Calculated properties

Formula	Symmetry	System	Theory	Remark	Result
HfZr2Co3	P-3m1	(10-10) surface, 11.5 Å film	r2SCAN	doubtful	surface energy 2.3 J/m2
cubic Ba₂WInO₆	Fm3̄m	cesium incorporated on the barium sublattice (Cs(Ba)), 1 in 8	r2SCAN	-	density of states within about 0.4 eV of the Fermi level 0.550 states/eV per atom